Computed values

When F on O's site next to Ti on Hf's site in HfO2 in Pca21 (charge -1, spin 1, on the O site with 3 Hf at a mean 2.10 Å, about C1 symmetry, nucleus: O with 3 Hf at 2.10 to 2.16 Å and 1 Ti at 2.16 Å, 2.16 Å from the atom with the most spin) is calculated with PBEsol on HSE06 geometries (remark: the electron may be partly the host's own), the isotropic ¹⁷O hyperfine constant A_iso is 2.56 MHz, the anisotropic ¹⁷O hyperfine coupling constant b (A∥ = a + 2b) is 0.74 MHz, the ¹⁷O CQ is -1.16 MHz and the site spin magnetisation (Voronoi-cell integration) is 0.034 electrons.